Simulation summary

Crystal & Space group & Case & Functional & Result \\
\hline
HfS$_2$ & R$\bar{3}$m & +1% [0001] uniaxial strain, lateral dimensions fixed & DFT-LDA & elastic strain energy -0.076 meV per atom; uniaxial stress (+ tensile, − compressive) 0.350 GPa \\
PtBiTe & Pmn2$_1$ & uniaxial strain ε = +0.8% along [001] & DFT (r2SCAN) & lowest zone-center optical phonon frequency (negative if imaginary) 54.56 cm-1 \\